DFT results

* B1 lanthanum monosulphide: r²SCAN ħω_p 5.8 eV, ⟨v_F²⟩^(1/2) 0.74 ×10⁶ m/s, total DOS at the Fermi level (both spins) 0.61 per eV per atom, electron–phonon mass-enhancement parameter λ 0.41, λtr 0.50, energy below which phonons contribute 50% of the transport coupling constant λtr 12 meV
* MgNb2B6 [P6/mmm]: r²SCAN ħω_p,a 4.9 eV, c-axis plasma frequency 3.5 eV
* SrFeF6 [R-3m]: r2SCAN+U ΔEf -2.94 eV atom⁻¹
* YScN2 [R-3m]: HSE06 + SOC Seebeck coefficient Sa of the undoped material at 600 K -304 uV/K, Seebeck coefficient Sa of the undoped material at 900 K -204 uV/K, thermoelectric power of the undoped crystal parallel to the c axis at 600 K -327 uV/K, thermoelectric power of the undoped crystal parallel to the c axis at 900 K -228 uV/K